DFT results

DFT-LDA gives a bilayer of α-In2Se3 (fourfold side down) on α-In2Se3 (fourfold side up) in AcBbA AbBcA stacking (at -2% biaxial strain, sites lettered from the bottom, anions in capitals) (remark: not checked against measurements; a layer's own planes slip at some shifts, so it may keep its form only by symmetry) an interlayer sliding energy measured from the AcBbA BcCaB registry of 75.30 meV per unit cell and a vertical distance between the nearest atomic planes of adjacent layers of 3.732 angstrom.
DFT-LDA predicts that a bilayer of α-In2Se3-type Ga2S3 (fourfold side down) on α-In2Se3-type Ga2S3 (fourfold side up) midway between AcBbA BcCaB and AcBbA CaAbC stacking (anion positions in capital letters, lowest atomic plane first) (remark: not checked against measurements) has an interlayer sliding energy measured from the AcBbA BcCaB registry of 13.92 meV per unit cell and a vertical distance between the nearest atomic planes of adjacent layers of 3.160 angstrom.